Simulation summary

Task: estimate the r²SCAN+D3(BJ) result for a silver substitutional on calcium (Ag_Ca) in CaSO4 (space group I41/a) (1 in 8).
Answer: theoretical widest gap near the Fermi level 5.380 eV and theoretical gap between filled and empty levels 0.000 eV

Task: estimate the r2SCAN result for tungsten gallium selenide (WGaSe4) (space group C2/m).
Answer: volume 22.0 Å³/atom

Task: estimate the mTASK result for Ir substituting for Co in AgCoF4 (space group Cmmm) (1 in 4) (remark: not the ground state).
Answer: net spin moment of the cell 12 μB and largest spin moment on one atom 3.247 μB

Task: estimate the HSE06 result for Mg2MnPd3 intermetallic (space group P-3m1) (remark: not the ground state).
Answer: net moment 0.79 μB/atom

Task: estimate the r2SCAN result for Pt substituting for Ni in ScRh2Ni (space group P4/mmm) (1 in 8).
Answer: lattice constant a 3.915 Å, lattice constant c 3.698 Å, mean distance from the doped site to its 12 nearest neighbours 2.754 Å and change in volume per atom 1.047 %

Task: estimate the PBEsol result for double perovskite OsCoSr2O6 (100) (space group I4/m) (8.2 Å film) (remark: doubtful).
Answer: surface energy 1.16 J/m2

Task: estimate the SOGGA result for the (010) facet of copper cadmium aluminum telluride (CuCdAlTe3) (space group Cm) (4.3 Å film).
Answer: electron affinity 3.18 eV

Task: estimate the LDA result for the (100) surface of Ti2Ni2Sn (space group P42/mnm) (10.1 Å film) (remark: doubtful: it includes the strain energy of another functional's geometry).
Answer: surface energy 2.24 J/m2